DFT results

* m-ZrO2 (001) slab in vacuum (P21/c, 6 cation layers), bare 2×1 supercell of 54 Å² with 1 Ce substituting for Zr, dopants in cation layer 2 from the surface: one-shot HSE06 on r2SCAN+rVV10 orbitals and geometries (remark: the same calculation in r2SCAN+rVV10 missed its lab check) segregation energy of Ce from the film's middle, negative if favorable -0.365 eV per Ce